DFT results

Task: estimate the DFT (PBEsol) result for orthorhombic AsSZr in Immm, orthorhombic.
Answer: density of states within about 0.2 eV of the Fermi level 0.182 states/eV per atom, shear modulus (Hill average) 72.06 GPa, Young's modulus (Hill average) 177.8 GPa, Poisson's ratio (Hill average) 0.234, longitudinal speed of sound in a polycrystal 5.932 km/s and transverse speed of sound in a polycrystal 3.497 km/s

Q: What does r2SCAN meta-GGA give for a (10-10)-oriented surface of hexagonal Al3AuLa3Si2 in P-62m, hexagonal (slab thickness = 6.2 Å)?
A: The density of states within about 0.2 eV of the Fermi level is 0.360 states/eV per atom.

Q: What does DFT (PBEsol) give for a (0001)-oriented surface of rhombohedral N2V3 in R-3c, rhombohedral (slab thickness = 4.7 Å)?
A: The density of states within about 0.2 eV of the Fermi level is 1.344 states/eV per atom.

Task: estimate the vdW-DF-C09 result for Ir in R-3m.
Answer: density of states within about 0.2 eV of the Fermi level 1.058 states/eV per atom and mean Fermi velocity 5.446 10⁵ m/s

Q: What does HSE06 hybrid DFT give for a (100)-oriented surface of tetragonal Ag2Cu3 in P4/mmm, tetragonal (slab thickness = 9.8 Å)?
A: The density of states within about 0.2 eV of the Fermi level is 0.221 states/eV per atom.

Q: What does DFT (PBEsol) give for a (001) slab of MoNi2 (~8 Å thick ({0001} of the parent hexagonal lattice), outermost Ni replaced by Pd) (remark: doubtful: the average over energy may be far from the value at the Fermi level itself, and can even change the other way)?
A: The density of states within about 0.2 eV of the Fermi level is 0.917 states/eV per atom.

Q: What does SG4 give for a (100)-oriented surface of tetragonal Pd2Sn2Y in P4/nmm, tetragonal (slab thickness = 6.6 Å)?
A: The density of states within about 0.2 eV of the Fermi level is 0.684 states/eV per atom.

Q: What does WC give for cubic AgCuInY in F-43m, cubic?
A: The density of states within about 0.2 eV of the Fermi level is 0.358 states/eV per atom and the mean Fermi velocity is 6.956 10⁵ m/s.